* TlSe-type GaInTe2: rev-vdW-DF2 magnetic moment 0.0 μB/atom
* orthorhombic ScHgCsTe3 in Cmcm, no. 63: HSEsol magnetic moment 0.0 μB/atom
* hexagonal Ta2Zr2B15 in P-6m2, no. 187: r²SCAN magnetic moment 0.0 μB/atom
* Rb2KTlF6 in Fm-3m: r²SCAN magnetic moment 0.0 μB/atom
* monoclinic V2Li7O2Cl9 in C2/m, no. 12: r2SCAN+U+rVV10 (remark: the magnetic order is undecided) magnetic moment 0.2 μB/atom
* trigonal MnCd2Br6 in P-31m, no. 162: r2SCAN+rVV10 magnetic moment 0.0 μB/atom
* tetragonal SnNa2P4O12 in P4/n, no. 85: r²SCAN magnetic moment 0.0 μB/atom
* Ca2Mg4Ta3N9 in P1: r²SCAN magnetic moment 0.0 μB/atom
* otavite (cadmium carbonate) in R-3c, no. 167: GGA-PBE magnetic moment 0.0 μB/atom
* NaAgCrF6 in C2/c: r2SCAN+U magnetic moment 0.2 μB/atom
* tetragonal Au2HgSe2 in P41212, no. 92: r2SCAN+rVV10 magnetic moment 0.0 μB/atom
* tetragonal MnSbO4 in I41/a, no. 88: r2SCAN+rVV10 magnetic moment 0.7 μB/atom